{"compound": "wurtzite GaN", "space_group": "#186", "system": "Mn_Ga-Ca_Ga complex, charge -1, spin 2, about Cs symmetry, nucleus: Mn with 4 N at 1.87 to 2.04 Å, part of the defect and with the most spin", "method": "r2SCAN on HSE06 geometries", "remark": "not checked against measurements", "C_Q(⁵⁵Mn) [MHz]": 39.2}
{"compound": "amorphous In-Ga-Zn oxide (In:Ga:Zn = 1:3:6)", "system": "Ga atom (bonded to 3 O and 1 H; to 4 O without the defect; 1.70 Å from the defect) at an O vacancy holding two H (charge +2; as one H on metal and a hydroxyl; the missing O was bonded to 2 Ga and 1 Zn; nearest metals Ga at 1.8 Å, Ga at 1.9 Å, Zn at 2.6 Å, Zn at 3.2 Å and Ga at 3.4 Å)", "method": "HSE06 on r2SCAN geometries", "remark": "such values missed their lab check; a learned potential made the glass", "nuclear quadrupole coupling constant C_Q of ⁷¹Ga [MHz]": 20.0}
{"compound": "2H-MoS2", "space_group": "#194", "system": "Se_S-Re_Mo complex, 2H polytype, at the measured lattice, charge +1, atom: Re with 5 S at 2.38 Å and 1 Se at 2.50 Å, part of the defect", "method": "r2SCAN ΔSCF", "remark": "such values missed their lab check, which had only other elements; the frozen core may make Re's shifts too large", "Re 4f core-level shift with respect to Re_Mo in the +1 charge state [eV]": -0.09, "Re 4f initial-state CLS vs. Re_Mo (q = +1) [eV]": -0.08, "final-state component of the Re 4f CLS (vs. Re_Mo with q = +1) [eV]": -0.01}
{"compound": "Cl-substituted a-HfO2 that started with 6.7 OH per nm², with 3.3 Cl per nm² replacing OH", "system": "recoil ejection of HfCl from the surface, kick along the outward normal to the group HfCl as a whole with ligands that it shared with its neighbours, which has 5 Hf-O, 1 Hf-Cl and 1 Cl-Hf bonds to the surface and whose Hf lies 3.39 Å below the highest atom, 1.19 nm² cell at 0 K, one trajectory after a recoil of 14.33 eV", "method": "r2SCAN molecular dynamics", "remark": "may be off, as the trajectory didn't conserve energy well; a learned potential made the glass", "change in potential energy ΔU at t = 14.8 fs [eV]": 2.01, "change in potential energy ΔU at t = 31.3 fs [eV]": 4.79, "change in potential energy ΔU at t = 52.3 fs [eV]": 7.30, "change in potential energy ΔU at t = 77.8 fs [eV]": 8.73, "change in potential energy ΔU at t = 107.8 fs [eV]": 9.36, "change in potential energy ΔU at t = 140.8 fs [eV]": 8.25}
{"compound": "gas-phase dissociation Hf(NMe2)3(OSiH3) → Hf(NMe2)3 + SiH3O", "method": "PBE0-D3(BJ)//ωB97X-D3(BJ)", "remark": "not checked against measurements", "ΔE_diss(0 K) [eV]": 5.98}
{"compound": "zb-ZnS(110), bare", "system": "etch step *Zn + *SH + HCl(g) → *Zn-Cl + H2S(g) (HCl turning SH into H2S; once the site has reacted with 1 HCl), 1.22 nm² cell", "method": "ωB97M-V//r2SCAN+rVV10", "remark": "not checked against measurements; other bonds change too", "most favorable ΔE_r among the sites examined, with reactants and products both at infinite separation [eV]": -0.24}
{"compound": "PdSi", "space_group": "#62", "system": "freestanding 0.84 nm thick membrane with (100) surface orientation, made, 12 atomic layers, both faces Si-terminated and cut 0.97 Å above the next Pd layer", "method": "r2SCAN meta-GGA", "remark": "not checked against measurements", "energy ΔE above the bulk crystalline phase (T = 0 K) [eV per atom]": 0.361, "energy relative to bulk, normalised to the nominal surface area (T = 0 K) [J/m²]": 1.64}
{"compound": "2H-WSe2", "space_group": "P63/mmc", "system": "N on Se's site next to Nb on W's site, 2H polytype, at the measured lattice, charge -1, Cs symmetry, local vibrational mode: the 2nd highest of 3", "method": "DFT (PBEsol)", "harmonic wavenumber [cm^-1]": 567}
{"compound": "amorphous In-Ga-Zn oxide (In:Ga:Zn = 3:2:1)", "system": "In atom (neighbours O at 2.06, 2.16, 2.21, 2.29, 2.35, 2.40 and 2.48 Å; nearest metal Zn at 2.88 Å; 4.09 Å from the defect) at an O vacancy holding one H (charge 0; as H on metal; the missing O was bonded to 4 In; nearest metals In at 2.1 Å, In at 2.1 Å, In at 2.1 Å, In at 2.6 Å and In at 2.9 Å)", "method": "r2SCAN meta-GGA", "remark": "a learned potential made the glass; it may ionize in a larger cell; this form is never the stable one in HSE06", "s-projected atomic spin population (PAW sphere) [electrons]": 0.005, "spin-up minus spin-down p occupancy of the atom's PAW sphere [electrons]": 0.002, "local d spin magnetization in the PAW sphere [electrons]": 0.001}
{"compound": "w-AlN", "system": "Si_Al-B_Al complex, charge -1, atom: Si with 4 N at 1.68 to 1.80 Å, part of the defect", "method": "r2SCAN meta-GGA", "net Bader charge on Si in the ground state [e]": 3.02}
{"compound": "amorphous In-Zn oxide (In:Zn = 2:1)", "system": "O atom (neighbours In at 2.04 Å (which has 4 O), In at 2.11 Å (6 O), In at 2.20 Å (5 O); 2.5 Å from the defect) at interstitial H (charge -1; as H on metal; nearest metals In at 1.8 Å, In at 1.8 Å, In at 3.2 Å, In at 3.5 Å and In at 3.6 Å)", "method": "HSE06 ΔSCF on r2SCAN geometries", "remark": "not checked against measurements; a learned potential made the glass; usually not the lowest form at this charge; includes a lasting rearrangement of the glass; without the cell's charged background, about 0.2 eV higher per unit of positive charge", "XPS chemical shift ΔE_b of the O 1s level relative to its mean in the defect-free film [eV]": -0.55}
{"compound": "N2H4* dissociation to 2 NH2* on the Mo(110) surface covered with 7.1 CO per nm²", "system": "1.12 nm² cell", "method": "rev-vdW-DF2", "remark": "not checked against measurements", "ΔE of reaction with adsorbates at infinite separation [eV]": -2.07}